DFT results

BeCdPb2As4 (I-42m) / hybrid DFT (HSE06) / theoretical energy band gap: 0.00 eV